First-principles data

At the r²SCAN level, a Zn atom (bonded to 4 O; 2.97 Å from the defect) at an O vacancy holding one H (charge -1; as H on metal; the missing O was bonded to 1 In and 2 Ga; nearest metals Ga at 1.7 Å, Ga at 1.8 Å, In at 2.5 Å, Ga at 3.4 Å and Zn at 3.4 Å) in amorphous InGaZnO$_{4}$ generated with a cooling rate of 270 K/ps (remark: not checked against measurements; a learned potential made the glass; metals trap two of the electrons, and in HSE06 such forms are almost never as stable as charge +1; includes a lasting rearrangement of the glass; without the cell's charged background, about 0.2 eV higher per unit of positive charge; with the core hole its sign may differ) shows an initial-state zinc 1s core-electron binding energy minus its mean value in the film without defects of -0.23 eV and an initial-state Zn 1s core-level binding energy shift relative to the same atom in the defect-free structure of 0.04 eV.